KNiCoF6 [P42/mmc] by r2SCAN+U → maximum local magnetic moment 3.11 μ_B, μ0M 0.00 T, energy gain of the FM state over the most stable alternative spin configuration -139 meV per magnetic atom
CuNi(BO3)F [Pc] by r2SCAN+U → decomposition energy (negative if stable) 71 meV/atom
LiMnVCl6 [P312] by PBEsol+U (remark: relaxed again to a c axis 8% longer than its try's) → electronic part of the relative permittivity (εel) 3.34, lowest optical phonon frequency at Γ 76 1/cm
K2SnAs2 [Ibam] by DFT (r2SCAN) → volume per atom 33.9 Å^3/atom